Simulation summary

[PET-OMAD-S (machine-learned potential)] Zn11CdS2Se10 (P1), close pair: E_int of the pair (< 0 for attraction) = -0.032 eV
[PET-MAD-S 1.6 (machine-learned potential)] CdZnSnPbAs4 (I-4): K0 = 54 GPa